Crystal  Space group  System  Method  Remark  Result
hexagonal zinc(II) oxide  P6_3mc  -  DFT (r2SCAN)  signs depend on the cell's orientation  nonlinear optical coefficient d33 -24.1 pm/V; nonlinear optical coefficient d31 11.2 pm/V
Y4N2Te2S  C2/m  -  r2SCAN + spin-orbit coupling  The undoped crystal's own electrons and holes change the coefficient by 10 μV/K or more up to 10¹⁸ per cm³ at 900 K, and the second set's often at heavier doping and lower temperature too. Those values hang on the gap, and on giving electrons and holes the same relaxation time. r2SCAN usually makes a gap too narrow. HSE06 gives these bands a gap of 1.51 eV  intrinsic electron or hole concentration at 600 K 2.1e+15 cm^-3; intrinsic electron or hole concentration at 900 K 1.6e+17 cm^-3
HfTi2Pt4Sb4  I-42m  -  DFT (r2SCAN)  -  highest longitudinal-optic (LO) polar mode frequency 264 cm^-1
monoclinic Ba2GeS2Se2  P2_1/m  -  r2SCAN+rVV10  -  closest Ge–S contact distance 2.21 Å; closest Ge–Se contact distance 2.35 Å; closest Ba–S contact distance 3.19 Å
beta-aluminum trifluoride  -  temperature: 600 K  DFT (r2SCAN)  -  cubic anharmonic force as a percentage of the harmonic force at classical thermal displacements 20; percentage of the inverse lifetime of heat-carrying phonons due to four-phonon collisions 15; percentage contribution of tunneling to thermal conductivity 22
tetragonal Ag2BiLaO2Se2  P4mm  n-type carriers  HSE06 + spin-orbit coupling  -  maximum PF/τ at room temperature 2.3 ×10¹⁰ W/(m K² s); maximum PF/τ at 600 K 6.4 ×10¹⁰ W/(m K² s); maximum PF/τ at 900 K 11 ×10¹⁰ W/(m K² s)
orthorhombic Ba4O10PtTi2  Cmce  free holes  r2SCAN + spin-orbit coupling  The holes are so heavy that they may hop rather than move in bands, which the calculation assumes  Seebeck coefficient S at T = 600 K and doping concentration 1e+18 cm⁻³ 756 μV/K; Seebeck coefficient S at T = 600 K and doping concentration 1e+19 cm⁻³ 558 μV/K; Seebeck coefficient S at T = 600 K and doping concentration 1e+20 cm⁻³ 358 μV/K; Seebeck coefficient S at T = 600 K and doping concentration 1e+21 cm⁻³ 153 μV/K
monoclinic Cu2GaInSe2Te2  C2  n-type carriers  r2SCAN + spin-orbit coupling  The undoped crystal's own electrons and holes change the coefficient by 10 μV/K or more up to 10¹⁸ per cm³ at 600 K and up to 10¹⁹ at 900 K, and the second set's often at heavier doping and lower temperature too. Those values hang on the gap, and on giving electrons and holes the same relaxation time. r2SCAN usually makes a gap too narrow. HSE06 gives these bands a gap of 0.84 eV  Seebeck coefficient S at T = 900 K and doping concentration 1e+18 cm⁻³ -147 μV/K; Seebeck coefficient S at T = 900 K and doping concentration 1e+19 cm⁻³ -164 μV/K; Seebeck coefficient S at T = 900 K and doping concentration 1e+20 cm⁻³ -120 μV/K
w-boron nitride  P6_3mc  free holes  r2SCAN + spin-orbit coupling  -  Seebeck coefficient S at room temperature and doping concentration 1e+18 cm⁻³ 547 μV/K; Seebeck coefficient S at room temperature and doping concentration 1e+19 cm⁻³ 351 μV/K; Seebeck coefficient S at room temperature and doping concentration 1e+20 cm⁻³ 167 μV/K; Seebeck coefficient S at room temperature and doping concentration 1e+21 cm⁻³ 44 μV/K
triclinic As6Ba2O11  P1  -  DFT (r2SCAN)  -  Raman shift of the strongest line 745 cm^-1; Raman peak area percent (strongest line) 8; scattering efficiency per unit path length and solid angle of the strongest Raman peak 87 ×10⁻⁹ per cm per sr; total Raman scattering efficiency 1100 ×10⁻⁹ per cm per sr; mean ε∞ 3.65
orthorhombic AsBi3S6  Cmc2_1  -  HSE06 + spin-orbit coupling  -  relaxation-time-normalized electrical conductivity of the undoped crystal parallel to the a axis at 900 K 0.0022 ×10¹⁸ per Ω m s; intrinsic σ/τ along b at 900 K 0.0034 ×10¹⁸ per Ω m s; undoped electrical conductivity over relaxation time along the c axis at 900 K 0.0038 ×10¹⁸ per Ω m s
monoclinic IrSSi  P2_1  -  DFT (r2SCAN)  -  effective e33 along the optimum direction 0.22 C/m²; longitudinal piezoelectric d constant maximised over direction 0.7 pC/N; maximum shear piezoelectric charge constant 1.5 pC/N; magnitude of the piezoelectric charge constant under hydrostatic pressure 0.5 pC/N; maximum longitudinal g coefficient 4.3 mV m/N; maximum k_t² 0.1 %
hexagonal IrNiTi  P6_3/mmc  -  DFT (r2SCAN)  -  electron-phonon resistivity at 300 K 25.0 micro-ohm cm
tetragonal Mo2O6W  P4_2/mnm  -  r2SCAN+U and PBEsol+U  -  high-frequency dielectric constant ε∞ 6.76; ionic permittivity 11.2; index of refraction (n) 2.60; linear birefringence 0.058; normal-incidence reflectivity from ε∞ 0.198; αe 16.8 Å³ per formula unit
rhombohedral O12Sc6Se  R-3  temperature: 300 K  DFT (r2SCAN)  -  single-grain lattice thermal conductivity κl (a axis, 100 nm grain) 4.2 W m⁻¹ K⁻¹; κL ∥ b (within one 100 nm grain) 4.2 W m⁻¹ K⁻¹; c-axis κph within one 100 nm crystallite 5.4 W m⁻¹ K⁻¹
Ta4FeP  P4/mcc  -  DFT (r2SCAN)  -  percent change in lattice parameter a per 1% change in volume 0.34; percent change in lattice parameter c per 1% change in volume 0.33